First-principles data

## V5Cr4Mn (P4/mmm)
r²SCAN results
formation energy per atom: -0.03 eV atom⁻¹

## HfIrPdZn (I-4m2)
r²SCAN results
formation energy per atom: -0.77 eV atom⁻¹

## Cs3LaTm2Te6 (C2/m)
r²SCAN+rVV10 results
formation energy per atom: -1.67 eV atom⁻¹

## Sr4Pd2Ag (Cm)
r²SCAN results
formation energy per atom: -0.44 eV atom⁻¹

## Sr4Ni3C5 (C2/m)
r²SCAN results
formation energy per atom: -0.19 eV atom⁻¹

## V7B4C4 (Immm)
r²SCAN results
formation energy per atom: -0.71 eV atom⁻¹

## BaHgPaBr6 (P-31c)
r²SCAN+rVV10 results
formation energy per atom: -1.67 eV atom⁻¹

## C10H16N10OS2 (P-1)
r²SCAN+rVV10 results
formation energy per atom: -0.11 eV atom⁻¹

## Li2CuRhO4 (P2/m)
r²SCAN results
formation energy per atom: -1.36 eV atom⁻¹

## Ti4CrZn3 (P4/mmm)
r²SCAN results
formation energy per atom: -0.17 eV atom⁻¹

## GaMoO2 (P2/c)
r²SCAN+U results
formation energy per atom: -1.48 eV atom⁻¹

## LaUO4 (R-3m)
r²SCAN+U results
formation energy per atom: -3.76 eV atom⁻¹

## Ag2Au2Sn (P4/mbm)
r²SCAN results
formation energy per atom: 0.00 eV atom⁻¹

## C18H14N4O2S (P-1)
r²SCAN+rVV10 results
formation energy per atom: 0.01 eV atom⁻¹

## Hg3O2F2 (P21/c)
r²SCAN results
formation energy per atom: -0.91 eV atom⁻¹

## RbAgYBr6 (C2)
r²SCAN+rVV10 results
formation energy per atom: -1.47 eV atom⁻¹